Crystal & Symmetry & Case & Functional & Remark & Result \\
\hline
oxygen vacancy (V_O) close to the interface between amorphous HfO$_2$ and amorphous In$_2$O$_3$ & - & 0.5 Å into the amorphous In2O3 from interface 2, at a site bonded to 1 Hf + 2 In & HISS & one site in one model; one charge is only metastable; the glass itself may hold the carrier; a nearby site is lower; a lower state of another sort isn't counted; not converged with the cell's size; a lower structure may be missing; the same calculation in HSE06 missed its lab check & E(+2/+1) − E$_V$, with E$_V$ of amorphous In$_2$O$_3$ 3.84 eV; E(+2/0) − E$_V$, with E$_V$ of amorphous In$_2$O$_3$ 3.43 eV \\
NH$_3$/Cu$_2$O(111), clean surface & - & coverage 0.81 per nm², intact & r²SCAN+rVV10 & - & closest bonding distance of adsorbate N to surface Cu 1.91 Å; largest change in N-H bond length on adsorption 0.006 Å \\
anatase TiO2 with 2 Al for Ti and 1 Mo for Ti in 16 formula units & - & lowest arrangement found, stress-free, space group P-4m2, the ideal anatase cell's axes a ≤ b, single domain at 0 K and fixed strain & DFT-LDA & the same calculation in r2SCAN+rVV10 missed its lab check & mean static relative permittivity 35.6; ε$_s$ along a 40.8; total (electronic + ionic) dielectric constant along b 40.8; static permittivity parallel to the c axis 25.2 \\
the reaction H2O* + Cl* → HCl* + OH* on Si-terminated CoSi2(111) & - & - & optB88-vdW//rev-vdW-DF2 & the same calculation in rev-vdW-DF2 missed its lab check; a lower minimum lies just before the saddle; no saddle was found on the path; the top lies below the separated reactants or products & forward barrier on the proposed reaction coordinate, measured from the reactants adsorbed apart from each other 0.11 eV \\
gaseous SnMe3(CH2SiMe3)⁺ & - & doublet, cation of: trimethyl(trimethylsilylmethyl)tin & ωB97X-D3(BJ) & - & zero-point energy E$_{ZP}$ 6.712 eV \\
SiF$_3$-NH$_2$ + H$_3$O⁺ acid hydrolysis reaction in water (Si–N cleavage, silicon nitride cluster model) & - & 3 further explicit waters, etchant at 1 mol/L, associative path & ωB97M-V/SMD//B3LYP-D4 & this method missed its lab check; probably too high, as the hydronium must stay beside the bond; ωB97M-V's Si-N barriers are far below those from measured etch rates & gas-phase electronic contribution to ΔG‡ at 25 °C 30.1 kJ mol⁻¹; continuum solvation contribution to ΔG‡ at 25 °C 53.5 kJ mol⁻¹; zero-point energy contribution to the Gibbs free energy of activation at 25 °C -14.3 kJ mol⁻¹; thermal enthalpy contribution to the Gibbs free energy of activation at 25 °C 4.8 kJ mol⁻¹; entropic component of the activation free energy (−TΔS, 25 °C) -14.3 kJ mol⁻¹ \\
breaking of the silicon-silicon bond in SiF$_3$-SiH$_3$ (a molecular model of silicon) by the F⁻ ion in water & - & 3 further explicit waters, etchant at 1 mol/L, associative path & LC-ωPBE-D3(BJ)/SMD//B3LYP-D4 & this method missed its lab check; no saddle was found, so a constrained structure stands in for it; in ωB97M-V/SMD it lies below a neighboring minimum, so is no barrier from that side & relative Gibbs energy of TS1 (Si-F formation, 25 °C, separated reactants taken as zero) 34.4 kJ mol⁻¹ \\
amorphous SiO2 with 4.1 OH per nm² & - & reaction O-[C3H9Si]* + HfCp2Me2 → O-Hf(C5H5)2Me* + [C3H9Si]Me (HfCp2Me2 = bis(cyclopentadienyl)dimethylhafnium) at a full inhibitor layer of (dimethylamino)trimethylsilane (bound by SiMe3(NMe2) + H* → SiC3H9* + C2H7N; 2.8 per nm²), less one molecule per cell,, 1.45 nm² cell & HSE06-D3(BJ)//r²SCAN+rVV10 & not checked against measurements; one patch of a glass that a learned potential made; the slab has a lower form & ΔE, separated reactants → adsorbed products -0.18 eV \\
single gas-phase pair of neutral Ca and Cs atoms & - & lowest electronic state found, head-on collision, by centre-of-mass energy & scalar-relativistic CCSD(T) & not checked against measurements & distance of closest approach r$_0$ at E = 1 eV 3.144 Å; distance of closest approach r$_0$ at E = 3 eV 2.492 Å; distance of closest approach r$_0$ at E = 30 eV 1.578 Å; distance of closest approach r$_0$ at E = 100 eV 1.193 Å; distance of closest approach r$_0$ at E = 300 eV 0.887 Å; distance of closest approach r$_0$ at E = 1000 eV 0.612 Å \\
Ga$_2$Rh$_5$As & Pbam & r2SCAN structure, axes c < a < b & HSE06 + Boltzmann transport with a constant relaxation time & the same calculation in r2SCAN missed its lab check on Hall coefficients for a constant mean free path & initial slope dρ_H/dB of the ordinary Hall resistivity for B ∥ a at 295 K (negative if electron-like) 3.48 ×10⁻¹⁰ m³/C; weak-field ordinary Hall coefficient at 295 K with the magnetic field along the b axis 2.96 ×10⁻¹⁰ m³/C; low-field ordinary Hall coeff. (295 K, B ∥ c, n-type negative) 2.52 ×10⁻¹⁰ m³/C; low-field ordinary Hall constant at 295 K, averaged over field directions (positive if hole-like) 2.99 ×10⁻¹⁰ m³/C \\
clean Si(001)-2x1 & - & reaction SiH4(g) → SiH3* + H* (dissociative adsorption; SiH3 goes to the C atom and H to the Si atom) at the two atoms of one dimer (bare Si and bare C), 2.36 nm² cell & transition-state theory on HSE06-D3(BJ)//r²SCAN+rVV10 & r2SCAN+rVV10 missed its lab check on barriers & decadic logarithm of the rate per available site in 1/s, from the gas phase over the barrier, at 1 Torr and 600 °C 4.5; decadic logarithm of the rate per available site in 1/s, from the gas phase over the barrier, at 1 Torr and 800 °C 4.2; decadic logarithm of the rate per available site in 1/s, from the gas phase over the barrier, at 1 Torr and 1000 °C 4.1; log10 of the rate coefficient in s⁻¹ for crossing the barrier out of the adsorbed state at 400 °C 11.3; log10 of the rate coefficient in s⁻¹ for crossing the barrier out of the adsorbed state at 600 °C 11.4; log10 of the rate coefficient in s⁻¹ for crossing the barrier out of the adsorbed state at 800 °C 11.4 \\
the gas-phase ion-pair formation e⁻ + GeH(GeH3) → GeH⁺ + GeH3⁻ + e⁻ & - & - & B2GP-PLYP-D3(BJ)//ωB97X-D3(BJ) & not checked against measurements & minimum energy thermochemically required for the reaction at 0 K 8.58 eV \\